DFT results

Formula	Space group	Theory	Net magnetic moment [μB/atom]
NiScGe	Pnma	r²SCAN	0.0